Computed values

With r²SCAN+rVV10, from the optical spectrum, we obtain for Cu$_{4}$Ge$_{3}$Li$_{7}$MgSi (P$\bar{4}$2m) a plasma frequency of the conduction electrons of 6.07 eV.
Calculations on LiNbO3-type ZnTiO3 (R3c) with r2SCAN meta-GGA yield a net magnetic moment μ of 0.0 Bohr magnetons per atom.
With r2SCAN meta-GGA, we obtain for Y2W3O12 (P-1) (temperature: 300) a c-axis κ$_{lat}$ at 300 K from first-principles Boltzmann transport (r²SCAN) of 1.40 W m-1 K-1.
Experiment gives Sb2O3 (Fd-3m) a density of 5.583 g/cm³ (senarmontite, X-ray). Experiment gives Sb2O3 (phase not stated) a cohesive energy of 4.0547 eV per atom (0 K). With r2SCAN meta-GGA, we obtain for senarmontite (diantimony trioxide) a density ρ of 5.37 g/cm3 and a cohesion energy of 4.13 eV/atom.
With r²SCAN+rVV10, we obtain for Sr9Y2O12 (P-3m1) a modulus of rigidity (G) of 59 GPa and an E of 149 GPa.
With r2SCAN meta-GGA, we obtain for GaPON2 (Cm) a net magnetic moment μ of 0.0 Bohr magnetons per atom.
Calculations on CMgN$_{3}$Zr$_{3}$ (Pm$\bar{3}$m) with r2SCAN meta-GGA yield an energy width ΔE of the transparent range above the lowest plasmon resonance of 0.00 eV, a photon-energy span of the hyperbolic band of 0.00 eV, a CIELAB chroma of 11, a CIE 1976 lightness (L*) of 50, a red–green coordinate a* of 1 and a yellowness (b*) of -11.
With r2SCAN meta-GGA, we obtain for the (112) IrRh$_{3}$Sc$_{4}$ surface (P4/mmm) an E$_{surf}$ of 1.9 J m⁻².
With r2SCAN meta-GGA, we obtain for Re4Pt3 (P-3m1) a bulk resistivity at room temperature of 30 micro-ohm cm.
Calculations on Lu$_{4}$O$_{9}$Sr$_{3}$ (R32) with r²SCAN0 (remark: without LO-TO splitting) yield a top zone-centre optical mode of 697 cm^-1.
With r²SCAN+rVV10, we obtain for Br$_{4}$Sb (Fd$\bar{3}$m) a net magnetic moment μ of 0.0 Bohr magnetons per atom.
With DFT (PBEsol), we obtain for the (131) surface of Ti2Nb6B (Cmcm) an E$_{surf}$ of 2.4 J m⁻².
With HSE06 hybrid DFT, we obtain for NbSbO5 (P-1) a net magnetic moment μ of 0.0 Bohr magnetons per atom.
With r2SCAN meta-GGA, we obtain for Ba$_{13}$La$_{2}$O$_{48}$Ti$_{16}$ (R3m) a lowest eigenvalue of the piezoelectric strain tensor d$_{3jk}$ (field along polar axis 3) of 6.3 pC/N, a maximum thickness-shear mode (TSM) coupling k² of 79.2 %, a maximum effective transverse piezoelectric coefficient e$_{31}$,f of 15.07 C/m² and a maximum energy harvesting figure of merit e$_{31}$,f²/ε of 111.1 GPa.
Calculations on CuGeLi$_{2}$ (F$\bar{4}$3m) with r2SCAN meta-GGA yield a calculated band-gap energy of 0.0 eV.
Calculations on Ba$_{7}$Bi$_{8}$O$_{24}$ (P$\bar{4}$m2) with r²SCAN, for the best-conducting or the mean polarisation yield a first plasmon energy E$_{p}$ (best-conducting or mean polarisation) of 1.70 eV.
With r²SCAN+U, we obtain for KNaNi$_{2}$O$_{4}$ (P1) a K$_{0}$ of 51 GPa.
Calculations on CdRe$_{2}$O$_{8}$ (cadmium perrhenate) (P$\bar{3}$m1) with r²SCAN+rVV10 yield a net magnetic moment μ of 0.0 Bohr magnetons per atom.
With r2SCAN meta-GGA, we obtain for Ca$_{2}$O$_{3}$Sr (P$\bar{3}$m1) a lattice thermal conductivity κ$_{a}$ at 300 K from r2SCAN BTE calculations of 9.52 W m-1 K-1, a κ$_{lat}$,b (300 K, BTE, r2SCAN) of 9.52 W m-1 K-1, a c-axis κ$_{lat}$ at 300 K from first-principles Boltzmann transport (r²SCAN) of 8.27 W m-1 K-1, a phonon MFP at 50% of cumulative κ$_{L}$ at 300 K from the Boltzmann transport equation with r2SCAN of 31.7 nm, an average lattice thermal conductivity κ$_{L}$ at 300 K without isotope scattering (Boltzmann transport equation, r2SCAN) of 9.19 W m-1 K-1 and a Γ$_{4ph}$/Γ$_{total}$ of heat-carrying phonons at 300 K (r2SCAN, BTE) of 6.5 %.
Calculations on Sb4Se5S (R3m) (temperature: 600, bands: hse06, carriers: holes, doping: 19) with strained cells' stresses (r²SCAN+rVV10) yield a longitudinal elastic constant c$_{l}$ (input to AMSET) of 65 GPa.
With r2SCAN meta-GGA, we obtain for Ba$_{2}$Bi$_{2}$F$_{34}$Mg$_{11}$Tl$_{2}$ (P$\bar{1}$) a net magnetic moment μ of 0.0 Bohr magnetons per atom.
Calculations on Ti2Ni-type Hf$_{2}$Ni with r2SCAN meta-GGA yield a K$_{0}$ of 129 GPa.
Calculations on AsPRh$_{2}$SiTe (P2$_{1}$) with HSEsol yield a calculated band-gap energy of 1.0 eV.
With HSE06 hybrid DFT, we obtain for TlPF$_{6}$ (thallium(I) hexafluorophosphate) (R$\bar{3}$) a calculated E$_{g}$ (direct) of 7.35 eV and a calculated fundamental gap including spin–orbit effects of 6.98 eV.
Calculations on As$_{2}$MgZn$_{2}$ (P4$_{2}$/nmc) (treated as non-magnetic) with HSEsol yield a formation energy from the elements of -0.4 eV/atom.
Calculations on InGeAsS (R3m) with r²SCAN+rVV10 yield a density ρ of 4.83 g/cm3, a ΔE vs. competing phases of 49 meV/atom and a cohesion energy of 3.56 eV/atom.
Calculations on GaLu$_{3}$O$_{9}$SiSr (P2$_{1}$/c) (temperature: 300) with r2SCAN meta-GGA yield a Γ$_{4ph}$/Γ$_{total}$ of heat-carrying phonons at 300 K (r2SCAN, BTE) of 16.0 % and a phonon MFP at 50% of cumulative κ$_{L}$ at 300 K from the Boltzmann transport equation with r2SCAN of 32.9 nm.
Calculations on C$_{4}$OScTi$_{4}$ (P4/nmm) with r2SCAN meta-GGA yield a net magnetic moment μ of 0.0 Bohr magnetons per atom.
With r²SCAN+rVV10, we obtain for the (100) surface of Li3SrTa4O12 (Im-3) an E$_{surf}$ of 1.5 J m⁻².
Calculations on CaMg$_{5}$N$_{6}$O$_{2}$Ta$_{2}$ (Imm2) with r²SCAN, for one domain at 0 K yield an unsigned longitudinal piezoelectric modulus d in the c direction of 103.9 pC/N.
With r²SCAN+rVV10, we obtain for the (001) Hf$_{4}$NbTe$_{2}$ surface (I4/mmm) an E$_{surf}$ of 0.2 J m⁻².
With HSE06 hybrid DFT, we obtain for O$_{8}$ThTi$_{3}$ (P2/c) an atomic volume of 11 A^3/atom.